Simulation summary

Task: estimate the HSE06 result for HgSTe3Zn3(010) (Amm2) (8.5 Å film).
Answer: mean distance to the nearest neighbour 2.515 Å, distance between the film's outermost nuclei 8.955 Å and shortest distance between two atoms 2.325 Å

Q: What does HSE06+D3 give for a free-standing 2D crystal of CaCl2O4 (Ccce) (2 layers)?
A: The mean distance to the nearest neighbour is 1.681 Å, the height between the outermost atoms is 10.79 Å and the mean spacing of the layers is 6.526 Å.